Simulation summary

According to DFT-HSE06, the v_B–H_i complex in hexagonal BN (at the measured lattice, charge -1, spin 1/2, about C2v symmetry, nucleus: B with 3 N at 1.39 to 1.47 Å, 1.39 Å from the atom with the most spin, mean of 2 alike) (remark: in a test radical the isotropic part was over 25% off the all-electron value) has an a_iso(¹¹B) of -9.23 MHz and an A_dip(¹¹B) (A∥ = A_iso + 2A_dip) of 3.23 MHz.